| Crystal | Space group | Theory | Remark | Energy of mixing from Li and Ag in the Im-3m structure [meV/atom] |
|---|---|---|---|---|
| Li3Ag | Fm-3m | PET-OMAD-S (machine-learned potential) | doubtful: the cell and its end members may not have kept one structure | -133.4 |